crystal; system; functional; remark; bond dissociation energy at 0 K [eV]
the gas-phase dissociation TiClI → TiCl + I; -; B2GP-PLYP-D3(BJ)//ωB97X-D3(BJ); not checked against measurements; 3.70
gas-phase dissociation Hf(iPr)Cl3 → Hf(iPr)Cl2 + Cl; -; r²SCAN-D4//ωB97X-D3(BJ); not checked against measurements; 5.46
the gas-phase dissociation PMe2(iPr) → PMe(iPr) + CH3; -; B2GP-PLYP-D3(BJ)//ωB97X-D3(BJ); not checked against measurements; 3.05
SO2H2 → S(O)H2 + O (gas phase); -; CCSD(T)//ωB97X-D3(BJ); not checked against measurements; 4.34
gas-phase dissociation SiH2(NEtMe) → SiH(NEtMe) + H; -; B2GP-PLYP-D3(BJ)//ωB97X-D3(BJ); not checked against measurements; 2.13
gas-phase dissociation IMe → C5H7N2 (SMILES [CH2]n1[c-][n+](C)cc1) + H; parent molecule: 1,3-dimethylimidazol-2-ylidene; B2GP-PLYP-D3(BJ)//ωB97X-D3(BJ); not checked against measurements; 3.97
the gas-phase dissociation PCl2(NHMe) → PCl2 + NHMe; -; B2GP-PLYP-D3(BJ)//ωB97X-D3(BJ); not checked against measurements; 3.28
the gas-phase dissociation RhMeF → RhF + CH3; -; PBE0-D3(BJ)//ωB97X-D3(BJ); not checked against measurements; 2.21
IrCl3(NH2) → IrCl2(NH2) + Cl (gas phase); -; CCSD(T)//ωB97X-D3(BJ); not checked against measurements; 2.32
gas-phase fragmentation of Ir(OH) into atomic iridium and OH; -; B2GP-PLYP-D3(BJ)//ωB97X-D3(BJ); not checked against measurements; 3.31
the gas-phase dissociation CaH2 → CaH + H; -; B2GP-PLYP-D3(BJ)//ωB97X-D3(BJ); not checked against measurements; 2.40
the gas-phase dissociation Se(SiMe3)2 → Se(SiMe3) + SiMe3; -; r²SCAN-D4//ωB97X-D3(BJ); not checked against measurements; 3.40
the gas-phase dissociation TiF2 → TiF + F; -; r²SCAN-D4//ωB97X-D3(BJ); not checked against measurements; 6.44
gas-phase dissociation CH3CO → CH2=C=O + H; parent molecule: acetyl radical; ωB97M-V//ωB97X-D3(BJ); not checked against measurements; 1.76
the gas-phase dissociation HfEt(NMe2)3 → HfEt(NMe2)2 + NMe2; -; B2GP-PLYP-D3(BJ)//ωB97X-D3(BJ); not checked against measurements; 4.33
the gas-phase dissociation HiPr-fmd → (CH3)2CHNHCHNC(CH3)2 + H; parent molecule: N,N'-diisopropylformamidine; B2GP-PLYP-D3(BJ)//ωB97X-D3(BJ); not checked against measurements; 3.60